Compound  Space group  Theory  Result
C7H7N2NdO8  P-1, No. 2  r2SCAN+rVV10  mean net atomic charge of Nd from Bader analysis 2.34 e; mean net atomic charge of C from Bader analysis 1.08 e; mean net atomic charge of O from Bader analysis -1.27 e; mean net atomic charge of N from Bader analysis -1.29 e; mean net atomic charge of H from Bader analysis 0.41 e
FePSe  P21/c  r2SCAN meta-GGA  mean net atomic charge of Fe from Bader analysis 0.47 e; mean net atomic charge of P from Bader analysis -0.11 e; mean net atomic charge of Se from Bader analysis -0.36 e
tetragonal O3SnSr  -  r2SCAN meta-GGA  mean net atomic charge of Sr from Bader analysis 1.63 e; mean net atomic charge of Sn from Bader analysis 2.60 e; mean net atomic charge of O from Bader analysis -1.41 e
EuZrS3  Pnma  r2SCAN meta-GGA  mean net atomic charge of Eu from Bader analysis 1.58 e; mean net atomic charge of Zr from Bader analysis 2.16 e; mean net atomic charge of S from Bader analysis -1.25 e